DFT results

r²SCAN predicts that orthorhombic ordered Si0.5Ge0.1Sn0.4 [Imm2] has a unit-cell edge length a of 4.181 Å, a lattice parameter b of 4.187 Å and a c-axis lattice parameter of 29.66 Å.

r²SCAN gives a (11-20)-oriented rhombohedral lanthanum iron tin oxide La2FeSnO6 surface [R-3] (11.6 Å slab) (remark: not the ground state) an electron affinity of 3.58 eV.

PBEsol gives a (100)-oriented tetragonal Sc-Ni-In compound Sc2Ni2In surface [P4/mbm] (7.1 Å slab) (remark: doubtful) a density of states within about 0.2 eV of the Fermi energy of 0.738 states/eV per atom.

MACE-MPA-0 (machine-learned potential) gives monoclinic Ba2AlSiP [P21/m] a minimum optical phonon frequency ω_min at the Γ point (imaginary modes negative) of 37.26 1/cm.

r2SCAN+rVV10 gives a free-standing 2D crystal of trigonal ordered In0.5Ga0.5S0.5Te0.5 [P-3m1] (thickness of 2 layers) a calculated smallest direct gap of 0.408 eV.

HSE06 gives Ge substituting for As (site 1 of 2) in Ga4As3Bi [Amm2] (16.7% Ge) a calculated E_gap (HOMO-LUMO) of 0.000 eV.

r²SCAN predicts that MnPd4 [I4/m] (remark: not the ground state) has a density of states within about 0.2 eV of the Fermi energy of 0.769 states/eV per atom, a spin polarisation near the Fermi level of -33.41 % and a maximum atom-resolved spin moment of 4.331 Bohr magnetons.

r²SCAN predicts that a (11-20)-oriented trigonal magnesium lead tin selenide MgPbSnSe3 surface [P3m1] (6.2 Å slab) has an electron affinity of 4.02 eV.